formula	system	theory	calculated band gap [eV]
YRh2B2C	(100) surface slab, about 8 Å thick, with iridium in place of the outermost rhodium	r2SCAN meta-GGA	0.00